Calculated properties

Q: What does r2SCAN + Kubo-Greenwood on PBEsol geometries give for H randomly substituted for N in cubic HfN (Fm-3m) (mean over directions with stationary atoms, defect-to-lattice-site ratio 12.0:100, or 24% of the nitrogen positions) (remark: not checked against measurements)?
A: The residual electrical resistivity is 156 μΩ cm and the residual resistivity per unit defect concentration is 13 μΩ cm per % of sites.

Task: estimate the LDA + Kubo-Greenwood on PBEsol geometries result for O randomly substituted for N in trigonal Ta2N (P-3m1) (mean over directions with stationary atoms, defect-to-lattice-site ratio 3.0:100, or 9% of the nitrogen positions) (remark: not checked against measurements; over 15% unsure, as the sampled cells differ; the extrapolation to zero broadening is over 20% unsure).
Answer: residual electrical resistivity 14.7 μΩ cm and residual resistivity per unit defect concentration 4.9 μΩ cm per % of sites

Task: estimate the r2SCAN + Kubo-Greenwood on PBEsol geometries result for a random distribution of nitrogen vacancies in cubic TaN (Fm-3m) (mean over directions with stationary atoms, defect-to-lattice-site ratio 5.8:100, or 12% of the nitrogen positions) (remark: not checked against measurements; may be somewhat high, as the method gives the perfect crystal a resistivity too; the perfect host distorts too; part may come from the host's own distortion).
Answer: residual electrical resistivity 99.9 μΩ cm and residual resistivity per unit defect concentration 17 μΩ cm per % of sites

Q: What does LDA + Kubo-Greenwood on PBEsol geometries give for Ni randomly substituted for Si in cubic NiSi2 (Fm-3m) (mean over directions with stationary atoms, defect-to-lattice-site ratio 5.8:100, or 9% of the silicon positions) (remark: not checked against measurements; over 15% unsure, as the sampled cells differ)?
A: The residual electrical resistivity is 52.9 μΩ cm and the residual resistivity per unit defect concentration is 9.1 μΩ cm per % of sites.